Computed values

Ba2 Bi1 Li2 Sb1 in Imma
functional: r²SCAN
volume: 32 Å³ per atom

Ga1 In9 Pb2 in P4/mmm, +1% equibiaxial strain in (010)
functional: GGA-PBEsol
remark: doubtful
energy relative to the unstrained cell: 1.423 meV/atom

FeZr2Ga2 in P4/mbm, on the lattice of FeTi2Ga2
functional: rSCAN
net moment: 0.2 μB per atom

Cd1 Hg2 Mg1 Se4 in P3m1, -2% equibiaxial strain in (0001)
functional: r²SCAN
remark: doubtful: the gap is so narrow that the bands may be crossed or inverted
calculated smallest direct gap: 0.084 eV

Ag1 Co1 Mo2 in Pmm2
functional: optB88-vdW
density of states within about 0.2 eV of the Fermi level: 0.896 states/eV per atom
mean Fermi velocity: 3.119 10⁵ m/s

Eu1 Ga8 Sr1 in C2/m
functional: r²SCAN
density of states within about 0.2 eV of the Fermi level: 0.281 states/eV per atom
spin polarisation near the Fermi level: 37.02 %
largest spin moment on one atom: 6.516 μB

In2Sn in Fm-3m, on the lattice of In2Ge
functional: GGA-PBEsol
lowest optical phonon at the zone centre (negative if imaginary): 114.4 cm⁻¹

Bi2 O5 Sn1 in Cmc21
functional: r²SCAN
density: 8.061 g/cm³
mean distance to the nearest neighbour: 2.056 Å
lattice constant a: 16.61 Å
lattice constant b: 5.577 Å
lattice constant c: 5.484 Å
mean distance from the Sn site to its 4 nearest neighbours: 1.965 Å

Be1 Se7 Zn6 in R3m
functional: GGA-PBEsol
lowest optical phonon at the zone centre (negative if imaginary): 30.04 cm⁻¹
mean electronic relative permittivity: 7.195
long-wavelength refractive index (mean over directions): 2.682

Pb1 Rh4 Sc2 Zn1 in R-3m
functional: HSE
volume: 16 Å³ per atom

Mn1 Ni1 Sc2 in P4/mmm
functional: r²SCAN
density: 4.893 g/cm³
mean distance to the nearest neighbour: 2.785 Å
lattice constant a: 3.235 Å
lattice constant c: 6.601 Å
mean distance from the Mn site to its 8 nearest neighbours: 2.898 Å

Ba1 Ca1 Nb1 O6 Ta1 in F-43m, [001] axis strained uniaxially by +3%
functional: r²SCAN
density of states within about 0.2 eV of the Fermi level: 0.269 states/eV per atom
energy relative to the unstrained cell: 10.70 meV/atom
uniaxial stress, positive in tension: 8.294 GPa